At the DFT-r2SCAN level, rhombohedral Ba1 C2 O6 Zn1 [R3̄, #148] shows a theoretical E_gap of 4.54 eV.